First-principles data

Q: What does GGA-PBE give for orthorhombic Al$_3$AsSb$_2$ (Imm2)?
A: The formation energy is -0.28 eV per atom.

Task: estimate the GGA-PBEsol result for beta-Ga2O3 (C2/m) (+3% biaxial strain in the (001) plane).
Answer: energy relative to the unstrained cell 17.71 meV/atom and mean in-plane stress, positive in tension 9.622 GPa

Task: estimate the GGA-PBE result for Na3AuO (Pm-3m) (remark: doubtful; without LO-TO splitting).
Answer: highest zone-center phonon 450 cm⁻¹

Q: What does GGA-PBE give for CdZnSeTe (Pmm2)?
A: The volume is 29.6 Å³ per atom.